DFT results

low-pressure Mg3BN3(10-10) on a t-HfO2(100) substrate by r2SCAN+rVV10 with HSE06 band edges -> Ev(Mg3BN3) - Ev(HfO2) 1.97 eV, Ec(Mg3BN3) - Ec(HfO2) -1.76 eV
R-3m RbHoSe2(10-14) on P63/mmc MoTe2(0001), fit 2 by r2SCAN+rVV10 with HSE06 band edges (remark: 4f levels left out) -> Ev(RbHoSe2) - Ev(MoTe2) -0.0641 eV, Ec(RbHoSe2) - Ec(MoTe2) 1.29 eV
R-3m KSmS2(10-14) on Pm-3m Sr3BiN(110) by r2SCAN+rVV10 with HSE06 band edges (remark: 4f levels left out) -> Ev(KSmS2) - Ev(Sr3BiN) -2.79 eV, Ec(KSmS2) - Ec(Sr3BiN) -0.426 eV
cubic K2PtCl6(110) on a cubic CdTe(110) substrate by r2SCAN+rVV10 with HSE06 band edges -> Ev(K2PtCl6) - Ev(CdTe) -2.78 eV, Ec(K2PtCl6) - Ec(CdTe) -1.15 eV
orthorhombic CaZrO3(100) on a tetragonal CuGaSe2(110) substrate by r2SCAN+rVV10 with HSE06 band edges -> Ev(CaZrO3) - Ev(CuGaSe2) -3.08 eV, Ec(CaZrO3) - Ec(CuGaSe2) 1.19 eV
rhombohedral RbHoS2(11-20) on an orthorhombic GeSe(100) substrate by r2SCAN+rVV10 with HSE06 band edges (remark: 4f levels left out) -> Ev(RbHoS2) - Ev(GeSe) -1.42 eV, Ec(RbHoS2) - Ec(GeSe) 0.406 eV
orthorhombic Ca2Sn(100) on a rhombohedral Ba2PCl(01-12) substrate by r2SCAN+rVV10 with HSE06 band edges -> Ev(Ca2Sn) - Ev(Ba2PCl) 1.56 eV, Ec(Ca2Sn) - Ec(Ba2PCl) 0.119 eV
P2/c ZnWO4(110) on F-43m InP(110) by r2SCAN+rVV10 with HSE06 band edges -> Ev(ZnWO4) - Ev(InP) -3.00 eV, Ec(ZnWO4) - Ec(InP) -0.0379 eV